When rhombohedral ordered Sn1.5Ge1.5N4 (R3, No. 146) is calculated with GGA-PBE, the m_e* is 0.13 m0.
When orthorhombic Cu3Sb (Pmmn, No. 59) (cell parameters taken from Ni3Sb) is calculated with GGA-PBE, the DOS near E_F (about ±0.2 eV) is 0.152 states/eV per atom.
We ran revTPSS on tetragonal ordered InAs0.5Sb0.5 (P-4m2, No. 115) and found that its average volume per atom is 31.8 Å³/atom.
We ran DFT-LDA on antiperovskite Fe3RhN ((001) biaxial strain, ε = +1%) and found that its DOS near E_F (about ±0.2 eV) is 1.132 states/eV per atom, its spin polarization near the Fermi level is -21.97 % and its maximum site-projected spin moment is 2.435 μB.